DFT results

Within DFT-r2SCAN, Pd on C's site in 4H-SiC (space group P63mc) (4H polytype, hexagonal (h) C site, neutral) is found to have a Pd-Si bond length (3 nearest Si atoms) of 2.25 Å, a spring constant along the Pd–Si axis for each of the 3 nearest Si atoms of 11.2 eV/Å², a d(Pd–Si) for the 4th nearest Si atom of 2.28 Å and a spring constant along the line from palladium to the 4th closest silicon atom of 10.8 eV/Å².